{"formula": "Ti2ZrTaW4Si4", "sg": "Amm2, orthorhombic", "xc": "PBEsol", "bulk modulus [GPa]": 223}
{"formula": "Hf2RuPdP2", "sg": "Cm", "xc": "MACE-MPA-0 (machine-learned potential)", "energy relative to the I-42d order [meV/atom]": 8.714}
{"formula": "ReSSe", "sg": "Cm", "xc": "r²SCAN+D3(BJ)", "density [g/cm³]": 8.600, "mean distance to the nearest neighbour [Å]": 2.406, "lattice constant a [Å]": 12.75, "lattice constant b [Å]": 3.178, "lattice constant c [Å]": 9.884, "β of the conventional cell [°]": 120.7}
{"formula": "TiMnPdCd", "sg": "Pmmm, orthorhombic", "xc": "PBEsol", "remark": "doubtful", "volume [Å³ per atom]": 15}